First-principles data

near-interface carbon interstitial in SiO₂/4H-SiC(112̄0), 0.9 Å into the 4H-SiC from interface 1, bonded to 1 C + 2 Si at charge +2, bonded to 1 C + 3 Si at charge -2, Fermi level at the VBM of 4H-SiC, against graphite
functional: HSE06 hybrid DFT
remark: one site in one model; not converged with the cell's size; not checked against measurements
defect formation energy in charge state -2: 10.19 eV

polar orthorhombic (Pca21) HfO2 with Sc on 12.5% of the cation sites and F on 6.25% of the anion sites, stress-free, one quasi-random Hf28Sc4O60F4 cell, uniform polarization reversal with the polar and spacer layers swapping roles
functional: r2SCAN+rVV10
average anion displacement relative to the cations: 0.553 Å
effective charge per anion over the polarisation reversal path: -1.88 e

otherwise H-passivated Si(001)-2×1 surface, reaction SiH3CH3(g) → SiH2CH3* + H* (dissociative adsorption; SiH2CH3 goes to the Ge atom and H to the Si atom) at the two atoms of one dimer (bare Si and bare Ge), 2.36 nm² cell
functional: r2SCAN+rVV10
remark: not checked against measurements
adsorption energy of the reactant before it reacts (negative values mean binding): -0.53 eV
product energy referenced to the separated reactants: -2.18 eV

gas-phase reaction GeMe3Et → GeMe3 + Et
functional: a collision-limit estimate on r2SCAN-D4//PBE0-D3(BJ)
remark: not checked against measurements
common logarithm of an upper bound on the high-pressure-limit rate constant in s⁻¹ at 200 °C: -12.5
common logarithm of an upper bound on the high-pressure-limit rate constant in s⁻¹ at 300 °C: -6.9
common logarithm of an upper bound on the high-pressure-limit rate constant in s⁻¹ at 400 °C: -3.0